DFT results

The reaction Zn(acac)* + F* → ZnF(acac)(g) at the added Zn atom (originally bonded to 5 F) on ZnF2(110) with one added ZnF2 unit (1.65 nm² cell) was studied in RPBE//r²SCAN+rVV10 (remark: not checked against measurements), where its desorption energy of the etch product equals 0.78 eV.
the elementary step AlCl2* + * → AlCl* + Cl* on Cu(111) was studied in RPBE//rev-vdW-DF2, where its activation barrier from the adsorbed reactant equals 0.41 eV.